First-principles data

GeTe3 (P4/mmm); LDA; V/N: 28 Å^3/atom
krypton (Kr) (Fm-3m), pressurized to 4.5 GPa; TM (remark: doubtful); direction-averaged hole mass m_h (harmonic mean): 1.186 m_0
SrNiIn (Pnma); r²SCAN+rVV10; V/N: 23 Å^3/atom
HfOI2 (R3m), pressurized to 0.5 GPa; HSE06+D3; calculated band-gap energy: 1.9 eV
AlB3N4 (Cm); rev-vdW-DF2; speed of sound (shear waves, polycrystal): 5.425 km s⁻¹; elastic Debye temperature θ_D: 884.0 K
Pt4Ni3Sn (I4/mmm), magnetic ordering: ferromagnetic; HISS; D(E) averaged from about 0.4 eV below to about 0.4 eV above E_F: 0.297 states/eV per atom; degree of spin polarisation around E_F: -38.63 %; maximum local spin moment: 1.338 Bohr magnetons
HfZrNi8As4 (Cmmm), -1% biaxial strain in the (100) plane; r²SCAN; a-axis length: 10.01 Å; b-axis length: 9.834 Å; c-axis length: 3.686 Å; mass per unit volume: 9.509 g/cm³; mean NN distance: 2.386 Å; min. Ni–1NN distance: 2.304 Å
AmO2 (Fm-3m); r²SCAN; maximum local spin moment: 5.345 Bohr magnetons
ordered RbSr0.5Ca0.5As0.5P0.5 (Pm), uniaxial ε_[100] = +3%, ε_⊥ = 0; r²SCAN+D3(BJ); direction-averaged hole mass m_h (harmonic mean): 1.234 m_0
bromoform (CHBr3) (P63), pressurized to 8 GPa; r²SCAN; conduction-band effective mass: 0.71 m_0
SrZrN2 (I-42d), pressurized to 1.5 GPa; MACE-MPA-0 (machine-learned potential); V/N: 17 Å^3/atom
HfTaNbWSi2 (Amm2); r²SCAN; mass per unit volume: 11.84 g/cm³; mean NN distance: 2.604 Å; a-axis length: 5.077 Å; b-axis length: 8.752 Å; c-axis length: 8.744 Å